Task: estimate the CCSD(T)//ωB97X-D3(BJ) result for dissociative electron ionisation of isolated Se(CF3)2 (products: Se(CF3), CF3⁺, 2 e⁻) (remark: not checked against measurements).
Answer: thermochemical threshold energy at 0 K 11.73 eV

Task: estimate the PBEsol ΔSCF on r²SCAN geometries result for the complex formed by a Li atom occupying a Mg lattice site and a Ga atom occupying a Mg lattice site in MgO (Fm-3m, cubic) (charge 0, atom: Li with 6 O at 2.12 to 2.19 Å, part of the defect) (remark: such values missed their lab check, which had only other elements).
Answer: core-level Li 1s binding-energy shift (relative to Li on Mg's site at charge -1) 0.40 eV

Q: What does HSE06 (partly with r²SCAN force constants) + T-matrix give for Sn on Si's site in 3C-SiC (F-43m) (neutral) (remark: not checked against measurements; from a small supercell, whose images affect the defect strongly)?
A: The lowest resonant phonon-scattering frequency (sharp or broad, from the scattering phase shifts) is 4.8 THz.

Q: What does r²SCAN ΔSCF on r²SCAN+rVV10 geometries give for an Al atom (in C4H10AlO; bonded to O and C, and to 2 O of the surface) of the adsorbed product of the step O-H* + AlMe2(OiPr) → O-AlMe(OiPr)* + CH4 on hydroxylated monoclinic HfO2(-111), with 2.3 terminal OH, 2.3 bridging OH and 2.3 H2O per nm² (coverage 0.76 per nm²) (remark: not checked against measurements; the product may have lower forms)?
A: The core-level Al 2p3/2 binding-energy shift (relative to Al bonded to O and 2 C in gaseous AlMe2(OiPr)) is -0.60 eV, the initial-state part of the Al 2p3/2 shift (relative to Al bonded to O and 2 C in gaseous AlMe2(OiPr)) is 0.42 eV and the final-state (screening) part of the Al 2p3/2 shift (relative to Al bonded to O and 2 C in gaseous AlMe2(OiPr)) is -1.02 eV.

Task: estimate the rev-vdW-DF2 result for the band of the Al-C stretch of CH3 bonded to Al (mixed with the motion of the slab's own bonds; one mode per cell) at the reacting site after the step AlMe2* → AlMe* + Me* (earlier: AlMe3 monomer dissociates at its bond to Me) on pristine amorphous InGaZnO4 (simulation cell of 1.2 nm²) (remark: one small patch, and a learned potential made the glass; the product may have lower forms).
Answer: mean length of the stretching bonds 1.948 Å

Q: What does r²SCAN on r²SCAN+rVV10 geometries give for intact adsorbed InMe3 on AlN(10-10), with one OH on each top Al and one H on each top N (coverage 1.08 per nm²) (remark: the surface is metastable, as it has a lower form)?
A: The shift of the vacuum level by the adsorbate (relative to the adsorbate-free surface) is 0.45 eV.

Q: What does DFT-HSE06 give for interstitial K in rhombohedral Bi2Se3 (R-3m) (remark: a lower state may be missing; this method missed its lab check)?
A: The highest stable charge is 1 e and the lowest stable charge is 0.00 e.

Q: What does HSE06 + one-dimensional multiphonon theory give for a vanadium atom occupying a Zn lattice site in wurtzite OZn (total magnetic moment 1 μB for q = +2 and 2 μB for q = +1) (remark: other routes probably dominate; such values missed their lab check badly, and real capture can be far faster)?
A: The direct multiphonon capture cross-section at 150 K (hole capture at charge +1) is 1.2e-21 cm², the direct multiphonon capture cross-section at 450 K (hole capture at charge +1) is 2.2e-20 cm², the direct multiphonon capture coefficient at 300 K (hole capture at charge +1) is 7.9e-14 cm³/s and the activation energy of the capture cross-section near 300 K (hole capture at charge +1) is 0.06 eV.

Q: What does DFT-r2SCAN give for I_i migration in NTa (P-62m, hexagonal) (relaxed state I sitting on a N site, N expelled, highest migration saddle along [001], I surrounded by 6 Ta and 8 N, host Ta atoms moved off lattice positions)?
A: The Bader charge of I is -0.26 e and the Bader volume of I is 19.8 Å³.

Q: What does r²SCAN+rVV10 give for RuCp2 adsorbed on diamond(111), with one H on each top C atom (coverage 1.14 per nm², intact)?
A: The net Bader charge on the adsorbate is -0.02 e and the vacuum level shift on adsorption is -0.11 eV.

Task: estimate the HSE06 ΔSCF on r²SCAN+rVV10 geometries result for a surface O atom (bonded to H and 2 Zr; accepting an H bond from O, donating an H bond to O; 0.2 Å below the adsorbate-free surface's top heavy atom) beside reacted acetylacetone (enol) (split into C5H7O2 (on Zr) and H (on O)) on hydroxylated monoclinic ZrO2(001), with 7.5 bridging OH per nm² (coverage 0.93 per nm²) (remark: its lab check passed, but had no case like this; other products may be lower).
Answer: core-level O 1s binding energy (from the vacuum level of the adsorbate-free surface, calibrated to one measured line) 536.08 eV and core-level O 1s binding-energy shift (relative to the substrate's own line) 1.03 eV

Task: estimate the result of a mean-field microkinetic model on optB88-vdW//rev-vdW-DF2 (worse than guessing on published processes) for Ni thermal ALD on Ni(111) with Ni(CH2CHCH2)2 as the precursor and HCHO as the co-reactant (doses: 10 Pa for 2 s then 100 Pa for 10 s, with 5 s purges) (remark: this model missed its lab check; the model has no sink for the precursor's carbon, so any that stays limits growth; no growth of Ni, with solid C favoured; that may be false, as this functional puts deposition too far uphill).
Answer: net Ni growth per cycle (100 °C) 0.0070 atoms/nm²